With DFT (PBEsol), we obtain for the N_O defect (site 4 of 4) in TaNbV2O10 (space group P4) (sublattice concentration 1/20) an a of 6.793 Å, a lattice parameter c of 4.035 Å, an average distance from the dopant site to its nearest neighbor of 1.873 Å and a ΔV/V (per-atom volumes) of 0.830 %.